DFT results

With r2SCAN shifted to the HSE06 gap, we obtain for CaRhF6 (space group C2/m) a refractive index n (λ → ∞) of 1.56, an ion-clamped dielectric constant of 2.45, a refractive index at 589 nm of 1.61, a Δn(λ → ∞) of 0.058, a birefringence (λ = 589 nm) of 0.090 and a photon energy at which the direct absorption coefficient reaches 1 μm⁻¹ of 2.36 eV.
With r2SCAN+rVV10 shifted to the HSE06 gap, we obtain for Rb2NdYSe4 (space group P2/m) a refractive index n (λ → ∞) of 2.27, an ion-clamped dielectric constant of 5.14, a refractive index at 589 nm of 2.42, a Δn(λ → ∞) of 0.113, a birefringence (λ = 589 nm) of 0.159 and a photon energy at which the direct absorption coefficient reaches 1 μm⁻¹ of 3.25 eV.
With r2SCAN+rVV10 shifted to the HSE06 gap, we obtain for CsYCuBr6 (space group P1) a refractive index n (λ → ∞) of 1.93, an ion-clamped dielectric constant of 3.72, a refractive index at 589 nm of 2.33, a Δn(λ → ∞) of 0.160, a birefringence (λ = 589 nm) of 0.419 and a photon energy at which the direct absorption coefficient reaches 1 μm⁻¹ of 2.09 eV.
Calculations on TlIn(CO3)2 (space group C2/c) with r2SCAN shifted to the HSE06 gap yield a refractive index n (λ → ∞) of 1.81, an ion-clamped dielectric constant of 3.27, a refractive index at 589 nm of 1.84, a Δn(λ → ∞) of 0.155, a birefringence (λ = 589 nm) of 0.166 and a constringence of 37.
With r2SCAN shifted to the HSE06 gap+SOC, we obtain for Tl3Pb2SbS6 (space group C2/m) a refractive index n (λ → ∞) of 3.54, an ion-clamped dielectric constant of 12.6, a refractive index at 589 nm of 3.39, a Δn(λ → ∞) of 0.176, a birefringence (λ = 589 nm) of 0.375 and a photon energy at which the direct absorption coefficient reaches 1 μm⁻¹ of 0.88 eV.
With r2SCAN shifted to the HSE06 gap, we obtain for Li2LaTcN4 (space group Pmn21) a refractive index n (λ → ∞) of 2.67, an ion-clamped dielectric constant of 7.14, a refractive index at 589 nm of 2.92, a Δn(λ → ∞) of 0.155, a birefringence (λ = 589 nm) of 0.224 and a constringence of 7.6.
With r2SCAN+rVV10 shifted to the HSE06 gap, we obtain for KSnSe3 (space group P-1) a refractive index n (λ → ∞) of 2.53, an ion-clamped dielectric constant of 6.41, a refractive index at 589 nm of 2.87, a Δn(λ → ∞) of 0.475, a birefringence (λ = 589 nm) of 0.755 and a photon energy at which the direct absorption coefficient reaches 1 μm⁻¹ of 1.97 eV.
With r2SCAN shifted to the HSE06 gap, we obtain for Cs2RbInF6 (space group Fm-3m) a refractive index n (λ → ∞) of 1.47, an ion-clamped dielectric constant of 2.17, a refractive index at 589 nm of 1.48, a constringence of 85, a photon energy at which the direct absorption coefficient reaches 1 μm⁻¹ of 8.12 eV and a calculated excess of the optical onset over the energy gap of 0.57 eV.
With r2SCAN+U shifted to the HSE06 gap, we obtain for MgMnO3 ilmenite a refractive index n (λ → ∞) of 2.23, an ion-clamped dielectric constant of 4.98, a refractive index at 589 nm of 2.33, a Δn(λ → ∞) of 0.101, a birefringence (λ = 589 nm) of 0.118 and a constringence of 16.
With r2SCAN shifted to the HSE06 gap, we obtain for NaCdAlF6 (space group Pnma) a refractive index n (λ → ∞) of 1.42, an ion-clamped dielectric constant of 2.01, a refractive index at 589 nm of 1.43, a Δn(λ → ∞) of 0.006, a birefringence (λ = 589 nm) of 0.007 and a constringence of 96.
With r2SCAN+U shifted to the HSE06 gap, we obtain for V4O9 (space group Cmmm) a refractive index n (λ → ∞) of 2.42, an ion-clamped dielectric constant of 5.86, a refractive index at 589 nm of 2.75, a Δn(λ → ∞) of 0.445, a birefringence (λ = 589 nm) of 0.734 and a photon energy at which the direct absorption coefficient reaches 1 μm⁻¹ of 2.08 eV.
Calculations on C9H4CoN2O4 (space group P21/c) with r2SCAN+rVV10 shifted to the HSE06 gap yield a refractive index n (λ → ∞) of 1.81, an ion-clamped dielectric constant of 3.28, a refractive index at 589 nm of 1.85, a Δn(λ → ∞) of 0.306, a birefringence (λ = 589 nm) of 0.335 and a constringence of 32.
Calculations on C4H6HgN8 (space group I41/a) with r2SCAN+rVV10 shifted to the HSE06 gap yield a refractive index n (λ → ∞) of 1.72, an ion-clamped dielectric constant of 2.96, a refractive index at 589 nm of 1.75, a Δn(λ → ∞) of 0.030, a birefringence (λ = 589 nm) of 0.033 and a constringence of 42.
With r2SCAN+rVV10 shifted to the HSE06 gap, we obtain for Ba2SeS6 (space group P-1) a refractive index n (λ → ∞) of 2.38, an ion-clamped dielectric constant of 5.68, a refractive index at 589 nm of 2.73, a Δn(λ → ∞) of 0.471, a birefringence (λ = 589 nm) of 0.600 and a photon energy at which the direct absorption coefficient reaches 1 μm⁻¹ of 2.12 eV.
Calculations on BaZrF6 (space group P21/c) with r2SCAN shifted to the HSE06 gap yield a refractive index n (λ → ∞) of 1.57, an ion-clamped dielectric constant of 2.46, a refractive index at 589 nm of 1.58, a Δn(λ → ∞) of 0.022, a birefringence (λ = 589 nm) of 0.023 and a constringence of 86.
With r2SCAN+rVV10 shifted to the HSE06 gap, we obtain for Nd3CuGeSe7 (space group P63) a refractive index n (λ → ∞) of 2.82, an ion-clamped dielectric constant of 7.97, a refractive index at 589 nm of 3.12, a Δn(λ → ∞) of 0.076, a birefringence (λ = 589 nm) of 0.131 and a photon energy at which the direct absorption coefficient reaches 1 μm⁻¹ of 2.44 eV.
Calculations on Ba2CdPoO6 (space group Fm-3m) with r2SCAN shifted to the HSE06 gap+SOC yield a refractive index n (λ → ∞) of 2.23, an ion-clamped dielectric constant of 4.95, a refractive index at 589 nm of 2.36, a photon energy at which the direct absorption coefficient reaches 1 μm⁻¹ of 1.61 eV, a calculated excess of the optical onset over the energy gap of 0.71 eV and a photon energy at which the direct absorption coefficient reaches 10 μm⁻¹ of 2.93 eV.
Calculations on Cs2Y2PaS6 (space group C2/m) with r2SCAN+rVV10 shifted to the HSE06 gap yield a refractive index n (λ → ∞) of 2.09, an ion-clamped dielectric constant of 4.37, a refractive index at 589 nm of 2.34, a Δn(λ → ∞) of 0.137, a birefringence (λ = 589 nm) of 0.395 and a photon energy at which the direct absorption coefficient reaches 1 μm⁻¹ of 1.99 eV.
Calculations on Sn2OF2 (space group P42/nmc) with r2SCAN shifted to the HSE06 gap yield a refractive index n (λ → ∞) of 2.15, an ion-clamped dielectric constant of 4.64, a refractive index at 589 nm of 2.27, a Δn(λ → ∞) of 0.017, a birefringence (λ = 589 nm) of 0.015 and a constringence of 13.
With r2SCAN+U+rVV10 shifted to the HSE06 gap, we obtain for V2AtCl5 (space group Pm) a refractive index n (λ → ∞) of 2.10, an ion-clamped dielectric constant of 4.40, a refractive index at 589 nm of 2.57, a Δn(λ → ∞) of 0.253, a birefringence (λ = 589 nm) of 0.824 and a photon energy at which the direct absorption coefficient reaches 1 μm⁻¹ of 2.06 eV.
With r2SCAN shifted to the HSE06 gap, we obtain for KSH (space group P21/m) a refractive index n (λ → ∞) of 1.69, an ion-clamped dielectric constant of 2.84, a refractive index at 589 nm of 1.72, a Δn(λ → ∞) of 0.012, a birefringence (λ = 589 nm) of 0.005 and a constringence of 27.
With r2SCAN+rVV10 shifted to the HSE06 gap, we obtain for LaHCl2 (space group P63/mmc) a refractive index n (λ → ∞) of 1.92, an ion-clamped dielectric constant of 3.68, a refractive index at 589 nm of 1.96, a Δn(λ → ∞) of 0.128, a birefringence (λ = 589 nm) of 0.142 and a constringence of 31.
Calculations on Rb2PbP4O12 (space group I-4) with r2SCAN shifted to the HSE06 gap+SOC yield a refractive index n (λ → ∞) of 1.63, an ion-clamped dielectric constant of 2.67, a refractive index at 589 nm of 1.65, a Δn(λ → ∞) of 0.022, a birefringence (λ = 589 nm) of 0.024 and a constringence of 50.
With r2SCAN+rVV10 shifted to the HSE06 gap, we obtain for CsCl2F (space group P4/mmm) a refractive index n (λ → ∞) of 1.73, an ion-clamped dielectric constant of 3.00, a refractive index at 589 nm of 1.79, a Δn(λ → ∞) of 0.633, a birefringence (λ = 589 nm) of 0.743 and a photon energy at which the direct absorption coefficient reaches 1 μm⁻¹ of 4.53 eV.